Computed values

CsAlH2 (Cmcm, No. 63) was studied in r2SCAN, where its unit-cell parameter a equals 6.090 Å, its lattice parameter b equals 12.90 Å, its c-axis length equals 4.864 Å, its D_calc equals 2.814 g cm⁻³, its average nearest-neighbor distance equals 2.007 Å and its average distance from Al to its 2 nearest neighbors equals 1.671 Å.

Within mBEEF, a (001) film of TaRh (about 11 Å thick ({0001} on the underlying hexagonal axes), with Ir for the outermost Rh) is found to have a computed bandgap of 0.00 eV.

La substituting for Sr (5-fold site) in Sr5InGa5 (P-6m2) (1 in 15) was studied in r2SCAN, where its DOS near EF (about ±0.4 eV) equals 0.477 states/eV per atom.

A neutral Au-site vacancy (V_Au) (site 2 of 4) in AuAgIn (P3m1, No. 156) (48-atom simulation cell) was studied in r2SCAN (remark: doubtful), where its DOS near EF (about ±0.4 eV) equals 0.276 states/eV per atom.